First-principles data

According to r2SCAN, BaCaGe₂ (#62) has a permittivity at 633 nm (ε1) of 13 and a permittivity at 633 nm (ε2) of 12.

According to r2SCAN, NdHg (#221) has a permittivity at 633 nm (ε1) of -2.8 and a permittivity at 633 nm (ε2) of 17.

At the r2SCAN level, Pd₂Cu₂Ag₃ (#65) shows a permittivity at 633 nm (ε1) of -8.8 and a permittivity at 633 nm (ε2) of 14.

At the r2SCAN level, Hf₄InGeC₂ (#187) shows a permittivity at 633 nm (ε1) of -0.72 and a permittivity at 633 nm (ε2) of 16.

According to r2SCAN, La6Ag5 (Immm) has a permittivity at 633 nm (ε1) of -6.2 and a permittivity at 633 nm (ε2) of 13.

At the r2SCAN level, La₂GeSi₃ (#25) shows a permittivity at 633 nm (ε1) of -9.5 and a permittivity at 633 nm (ε2) of 16.

According to r2SCAN, CuIn₄SbS₈ (#160) has a permittivity at 633 nm (ε1) of 11 and a permittivity at 633 nm (ε2) of 3.3.

At the r2SCAN+rVV10 level, AuSnTe (#198) shows a permittivity at 633 nm (ε1) of 7.9 and a permittivity at 633 nm (ε2) of 27.

According to r2SCAN+rVV10, BaBiAs2 (C2/m) has a permittivity at 633 nm (ε1) of 12 and a permittivity at 633 nm (ε2) of 16.

At the r2SCAN level, WCoB (Pnma) shows a permittivity at 633 nm (ε1) of 4.3 and a permittivity at 633 nm (ε2) of 32.

At the r2SCAN level, Sc2Mg3Al3 (Pm) shows a permittivity at 633 nm (ε1) of -4.6 and a permittivity at 633 nm (ε2) of 22.

At the r2SCAN level, Ba₂Zn₄Sn₃Bi (#115) shows a permittivity at 633 nm (ε1) of 7.3 and a permittivity at 633 nm (ε2) of 25.

According to r2SCAN, VCrMn₂ (#123) has a permittivity at 633 nm (ε1) of 8.2 and a permittivity at 633 nm (ε2) of 18.

At the r2SCAN level, Y4MgPd5 (P4/mmm) shows a permittivity at 633 nm (ε1) of -5.9 and a permittivity at 633 nm (ε2) of 8.3.

At the r2SCAN level, Sc₃Se₃S (#214) shows a permittivity at 633 nm (ε1) of 7.9 and a permittivity at 633 nm (ε2) of 0.84.

According to r2SCAN, Y₃Ni₂Sn₃ (#63) has a permittivity at 633 nm (ε1) of 4.3 and a permittivity at 633 nm (ε2) of 16.

At the r2SCAN level, Mg6AuAl2 (P-62m) shows a permittivity at 633 nm (ε1) of -27 and a permittivity at 633 nm (ε2) of 24.

According to r2SCAN, Cu₄ScTe₄ (#121) has a permittivity at 633 nm (ε1) of 11 and a permittivity at 633 nm (ε2) of 0.79.

According to r2SCAN, La₅Cu (#123) has a permittivity at 633 nm (ε1) of -7.7 and a permittivity at 633 nm (ε2) of 21.

At the r2SCAN level, filled skutterudite BaPt₄Ge₁₂ shows a permittivity at 633 nm (ε1) of -0.35 and a permittivity at 633 nm (ε2) of 12.

At the r2SCAN level, Sc₂Ni₄Zn₅ (#69) shows a permittivity at 633 nm (ε1) of 0.27 and a permittivity at 633 nm (ε2) of 17.

According to r2SCAN, SrLa₂Co (#166) has a permittivity at 633 nm (ε1) of -5.4 and a permittivity at 633 nm (ε2) of 15.

At the r2SCAN level, Sr2Mg3ZnSn4 (P-4m2) shows a permittivity at 633 nm (ε1) of 13 and a permittivity at 633 nm (ε2) of 18.

At the r2SCAN level, TbRhSb (#62) shows a permittivity at 633 nm (ε1) of 5.5 and a permittivity at 633 nm (ε2) of 12.

At the r2SCAN level, Sr₃MgZn₈ (#160) shows a permittivity at 633 nm (ε1) of -18 and a permittivity at 633 nm (ε2) of 19.

At the r2SCAN level, Sc₂IrAl₃ (#194) shows a permittivity at 633 nm (ε1) of 0.93 and a permittivity at 633 nm (ε2) of 24.

According to r2SCAN, Y₂AlSiC (#11) has a permittivity at 633 nm (ε1) of 6.4 and a permittivity at 633 nm (ε2) of 16.

At the r2SCAN level, Pd₃TlH (#221) shows a permittivity at 633 nm (ε1) of -19 and a permittivity at 633 nm (ε2) of 40.

According to r2SCAN, Ca2PtGe (Amm2) has a permittivity at 633 nm (ε1) of 2.3 and a permittivity at 633 nm (ε2) of 13.

According to r2SCAN, YSc2ZrAs4 (P2/m) has a permittivity at 633 nm (ε1) of 9.9 and a permittivity at 633 nm (ε2) of 10.

According to r2SCAN, ScCoAl₄ (#51) has a permittivity at 633 nm (ε1) of -2.3 and a permittivity at 633 nm (ε2) of 25.

According to r2SCAN+rVV10, BaSrPt₂As₂ (#164) has a permittivity at 633 nm (ε1) of -4.1 and a permittivity at 633 nm (ε2) of 6.5.